Simulation summary

| crystal | functional | length of the reacting Mo–F bond in the first reactant [Å] | MBO of the reacting Mo–F bond in reactant 1 | atomic charge of Mo in the first reactant from Hirshfeld population analysis [e] | second reactant's reacting Si–N bond length [Å] | Si-N Mayer BO (reacting bond, reactant 2) | charge on the silicon centre in the second reactant by Hirshfeld partitioning [e] |
|---|---|---|---|---|---|---|---|
| gas-phase ligand-exchange reaction MoF5 + SiH3N(CH3)2 → Mo(N(CH3)2)F4 + SiH3F | ωB97X-D3(BJ) | 1.81 | 0.96 | 1.08 | 1.72 | 1.11 | 0.34 |